Calculated properties

DFT (r2SCAN) run on amorphous-phase InGaZnO4, In atom (neighbours O at 2.10, 2.15, 2.17, 2.25, 2.27 and 2.54 Å; nearest metal Ga at 3.00 Å; 3.88 Å from the defect) at an O vacancy holding one H (charge 0; as H on metal; the missing O was bonded to 1 In, 1 Ga and 1 Zn; nearest metals Ga at 1.8 Å, Zn at 2.1 Å, In at 2.5 Å, Zn at 2.7 Å and Zn at 3.2 Å) (remark: a learned potential made the glass; it may ionize in a larger cell; this form is never the stable one in HSE06) finished: integrated s spin density within the atom's PAW sphere = 0.007 electrons, p contribution to the atom's net spin in its projector augmented-wave (PAW) sphere = 0.003 electrons, d-projected spin population within the atomic PAW sphere = 0.001 electrons